Calculated properties

Re7CN2 [P-6m2], rich: C by DFT (r2SCAN) => surface energy of the most stable facet and termination in the C-rich limit 1.32 J m-2, electron work function for the energetically most favorable surface orientation and termination in the carbon-rich limit 6.77 eV